Simulation summary

At the r2SCAN level, Hg3Zn3Se2S2Te2 in Cm shows a formation energy of -0.4 eV/atom.

At the AM05 level, the (100) face of MgTl2SiSe4 in I-42m (4.0 Å thick film) shows an electron affinity of 4.6 eV.

At the PBEsol level, the (100) face of BaCuBiAs in P4/nmm (8.7 Å thick film) shows a surface energy of 0.5 J/m2.

According to r2SCAN+SOC, TlCdAsBr6 in P312 has a hole mass (harmonic mean over directions) of 1.419 m_e.